DFT results

## rearranged amorphous InGaZnO₄ with OH, then modified by adding 3.4 HCl per nm², recoil ejection of ZnCl from the surface, kick along the outward normal to the group ZnCl as a whole, which has 2 Zn-O bonds to the surface and whose Zn lies 1.08 Å below the highest atom, 1.16 nm² cell at 0 K
DFT (r2SCAN) results
remark: not checked against measurements; a learned potential made the glass
unrelaxed binding energy of ZnCl (cost of removal as a neutral unit, all atoms fixed): 6.15 eV

## bare p(2×2) buckled-dimer (100) surface of silicon modified by adding 5.1 HBr per square nanometer, recoil ejection of SiHBr from the surface, kick along the outward normal to the group SiHBr as a whole, which has 2 Si-Si bonds to the surface and whose Si lies 2.12 Å below the highest atom, 1.18 nm² cell at 0 K
PBEsol on r²SCAN geometries results
remark: the same calculation in r2SCAN missed its lab check on differences between elements' cohesive energies
unrelaxed binding energy of SiHBr (cost of removal as a neutral unit, all atoms fixed): 4.26 eV

## hydroxylated monoclinic HfO2(001), with 7.6 bridging OH per nm², then modified (added HCl: 5.7 per nm²), recoil ejection of H2O from the surface, kick along the outward normal to the group H2O as a whole, which has 1 O-Hf bond to the surface and whose O lies 1.14 Å below the highest atom, 1.06 nm² cell at 0 K
HSE06 on r²SCAN geometries results
remark: not checked against measurements
unrelaxed binding energy of H₂O (cost of removal as a neutral unit, all atoms fixed): 1.81 eV

## reconstructed OH-terminated amorphous Al₂O₃, recoil ejection of Al(OH) from the surface, kick along the outward normal to the group Al(OH) as a whole, which has 3 Al-O bonds to the surface and whose Al lies 1.63 Å below the highest atom, 1.11 nm² cell at 0 K
DFT (r2SCAN) results
remark: not checked against measurements; a learned potential made the glass
unrelaxed binding energy of Al(OH) (cost of removal as a neutral unit, all atoms fixed): 12.03 eV

## initially bare Al(110), then modified (added Cl: 1.1 per nm²), recoil ejection of Cl from the surface, kick along the outward normal to the Cl atom, which has 1 Cl-Al bond to the surface and is outermost, 0.90 nm² cell at 0 K
PBEsol on r²SCAN geometries results
remark: the same calculation in r2SCAN missed its lab check on differences between elements' cohesive energies
vertical dissociation energy for removing a neutral chlorine atom at fixed geometry: 3.97 eV

## Ge(100)-(2×1), with one H on each dimer atom, recoil ejection of H from the surface, kick 50° from the outward normal at a random open azimuth to the H atom, which has 1 H-Ge bond to the surface and is outermost, 1.28 nm² cell at 0 K
r²SCAN+rVV10 on r²SCAN geometries results
remark: the same calculation in r2SCAN missed its lab check on differences between elements' cohesive energies
vertical dissociation energy for removing a neutral hydrogen atom at fixed geometry: 3.17 eV

## clean MgO(100) after replacing O with 2 F at 0.7 nm⁻², recoil ejection of F from the surface, kick along the outward normal to the F atom, which has 5 F-Mg bonds to the surface and lies 1.86 Å below the highest atom, 1.41 nm² cell at 0 K
RPBE on r²SCAN geometries results
remark: not checked against measurements
vertical dissociation energy for removing a neutral fluorine atom at fixed geometry: 6.74 eV

## initially bare Cu(110), then modified (added Cl: 16.7 per nm²), recoil ejection of Cu from the surface, kick along the outward normal to the Cu atom, which has 2 Cu-Cu and 4 Cu-Cl bonds to the surface and lies 1.65 Å below the highest atom, 0.72 nm² cell at 0 K
RPBE on r²SCAN geometries results
remark: the same calculation in r2SCAN missed its lab check on differences between elements' cohesive energies
vertical dissociation energy for removing a neutral copper atom at fixed geometry: 3.08 eV